First-principles data

Crystal	Space group	Case	Functional	Remark	Result
short-circuited W(110)/Pca2_1-Hf₀.₅Zr₀.₅O₂(001)/W(110) heterostructure	-	8 cation planes thick, ordered alloy, bcc W strained to fit the film, single domain, polarization counted from cubic fluorite, with Sn in place of all the outermost cations at its top interface	r²SCAN+rVV10	not checked against measurements; an interface reacted	polarisation-induced change in mean electron barrier Δφn (both interfaces, up state minus down state) -0.10 eV; energy difference between polarization states (up minus down) -0.58 J m-2; top-electrode voltage needed to cancel the built-in energy bias between the two polarities, to first order 0.51 V
intermediate in the aqueous oxidation of the Si-Si bond of Si(OH)3-Si(OH)3 (a cluster model of silicon) by H2O2	-	3 further explicit waters, etchant at 1 mol/L, multistep oxidation; at this point: adduct	ωB97M-V/SMD//B3LYP-D4	-	Si(central)–Si(leaving) Wiberg index 0.79; charge of the central Si in Knizia's intrinsic atomic orbital scheme 1.43 e; leaving Si atom charge (IAO) 1.41 e
an As vacancy with added 2 H near the interface of Al2O3 on As-terminated In0.5Ga0.5As(001)	-	1.1 Å into the In0.5Ga0.5As from interface 1, the upper As-terminated (001) face of In0.5Ga0.5As against Al2O3	hybrid DFT (HSE06)	one site in one model; not checked against measurements	passivation energy gain relative to 2 free H atoms (positive = bound), for charge +1 both with and without the added atoms 4.91 eV; passivation energy gain relative to 2 free H atoms (positive = bound), for charge 0 both with and without the added atoms 4.91 eV; passivation energy gain relative to 2 free H atoms (positive = bound), for charge -1 both with and without the added atoms 5.25 eV; binding energy relative to 2 free H atoms (positive if bound), Fermi level at the VBM of In₀.₅Ga₀.₅As 4.58 eV; binding energy w.r.t. 2 gas-phase H atoms (positive when bound), mid-gap Fermi level of In₀.₅Ga₀.₅As 4.91 eV; energy to remove 2 H atoms to the free-atom limit, Fermi level at the bottom of the In₀.₅Ga₀.₅As conduction band 4.91 eV
In-Ga-Zn oxide (amorphous, 1:3:6 metal atomic ratio)	-	O atom (neighbours Ga at 1.87 Å (which has 4 O), Zn at 1.99 Å (4 O), Zn at 2.02 Å (4 O), Zn at 2.26 Å (3 O); 3.45 Å from the defect) at an O vacancy (charge 0; the missing O was bonded to 4 Zn; nearest metals Zn at 1.6 Å, Zn at 1.8 Å, Zn at 1.8 Å, Zn at 2.9 Å and Zn at 3.1 Å)	LAK on r²SCAN geometries	such values missed their lab check; a learned potential made the glass; the sign means little, as η is near 1	¹⁷O NMR quadrupolar coupling parameter C_Q -1.54 MHz; η (EFG) 0.99
MgO	Fm-3m	B on Mg's site next to F on O's site, charge -1, spin 1/2, about Cs symmetry, nucleus: B with 1 O at 1.41 Å and 3 Mg at 2.25 to 2.50 Å, part of the defect and with the most spin	hybrid DFT (HSE06)	in a test radical the isotropic part was over 25% off the all-electron value	isotropic ¹¹B hyperfine coupling constant 228 MHz; axial part b of the boron-11 hyperfine tensor (where A∥ = a + 2b) 42.7 MHz
an extra Sn atom in amorphous Ru80P20	-	relaxed from the largest voids, mean over sites	PBEsol on r²SCAN geometries	not checked against measurements; a learned potential made the glass	solution energy relative to bulk Sn 0.80 eV; saddle-point energy of the lowest-barrier hop relative to bulk Sn 2.70 eV
zinc blende Si₀.₅Ge₀.₅	#216	point defect Fe_Si, an ordered alloy, charge -2, spin 2, about Td symmetry, nucleus: Si with 4 Ge at 2.38 to 2.40 Å, 3.94 Å from the atom with the most spin, mean of 12 alike	DD-PBE0 on HSE06 geometries	-	Voronoi atomic spin population ρ 0.031 electrons
clean (1̄11) face of HfO₂ in the monoclinic phase	-	Zr atom (in C6H18N3Zr; bonded to 3 N, and to 3 O of the surface) of the adsorbed product of the step Zr(NMe2)4 → Zr(NMe2)3* + NMe2*, surface coverage 0.76 nm⁻²	r²SCAN+rVV10	the product may have lower forms	shortest Zr–N bond 2.05 Å; maximum Zr–N bond length 2.22 Å; length of the shortest bond from zirconium to surface oxygen 1.98 Å; d_max(Zr–O) to the surface 2.48 Å; height above the topmost non-hydrogen atom of the adsorbate-free surface 1.2 Å
InAl3As4	P-43m	Ge on As's site, an ordered alloy	DD-RSH-CAM	-	nearest-neighbour Ge–Al distance, charge state +1 2.49 Å; off-centre displacement of the Ge atom at charge +1 0.26 Å; nearest-neighbour Ge–Al distance, charge state 0 2.47 Å; off-centre displacement of the Ge atom at charge 0 0.11 Å
the reaction SiCl2N(CH3)2* → SiClN(CH3)2* + Cl* on Si-terminated HfSi(210) (axes b < c < a)	-	-	rev-vdW-DF2	-	silicon-chlorine distance in the activated complex (bond being broken) 2.55 Å; modulus of the imaginary harmonic frequency of the transition structure on a rigid slab 63 1/cm; q_Bader(ads) at the TS -0.82 e; ZPVE correction to the forward barrier height -0.01 eV
bare Si(100), with buckled dimers (p(2×2))	-	C atom (in CH3; bonded to 3 H, and to Si of the surface) of reacted Pt(MeCp)Me3 (split into C8H13Pt (on Si) and CH3 (on Si)), coverage 0.85 per nm²	r²SCAN ΔSCF on r²SCAN+rVV10 geometries	not checked against measurements; other products may be lower	core-level C 1s binding-energy shift (relative to C bonded to 3 H and Pt in gaseous Pt(MeCp)Me3) -0.18 eV
O vacancy close to the o-HfO₂(100)/a-Al₂O₃ heterointerface	-	3.9 Å into the amorphous Al2O3 from interface 2, at a site bonded to 3 Al, Fermi level at the VBM of orthorhombic HfO2, against O2 molecules	hybrid DFT (HSE06)	one site in one model; a nearby site is lower; a lower state of another sort isn't counted; includes a wider rearrangement of the stack; not converged with the cell's size; a lower structure may be missing; not checked against measurements	formation energy for a defect charge of +2 -1.81 eV